Pb3CdSnTe5 [R-3m], R3m order with 14% unlike pairs / r2SCAN / cell volume per atom: 32.9 Å^3/atom
monoclinic Cu4Ag2PdIn3Sn2 [Pm], uniaxially strained by +3% along [001] / r2SCAN / theoretical VBM–CBM gap: 0.00 eV
monoclinic LaO2 [C2/m] / WC / enthalpy of formation: -3.07 eV per atom
orthorhombic Pd4AuCuSn2 [Pmmm], (001) plane strained biaxially by -4.5% / PBEsol / cell volume per atom: 15.3 Å^3/atom